Calculated properties

We ran DFT-r2SCAN on LaAg<sub>7</sub>Al<sub>5</sub> in Imm2 and found that its volume is 18 Å³ per atom.

We ran DFT-r2SCAN on CaRh2Sn2 in I4/mmm (remark: metallic, and in good metals electrons carry most of the heat) and found that its bulk over shear modulus is 2.64, its longitudinal sound speed is 4.32 km/s, its transverse sound speed is 2.17 km/s, its mean sound speed is 2.43 km/s, its Debye temperature is 259 K and its minimum lattice thermal conductivity is 0.62 W/(m K).